PBEsol gives a nanosheet of Bi₂TeSSe (remark: doubtful: the cell and its end members may not have kept one structure) an energy of mixing from Bi2Te2Se and Bi2S2Se as such sheets of 31.95 meV/atom.
PBEsol gives a nanosheet of Bi₆TeS₅Se₃ (remark: doubtful: the cell and its end members may not have kept one structure) an energy of mixing from Bi2Te2Se and Bi2S2Se as such sheets of -6.276 meV/atom.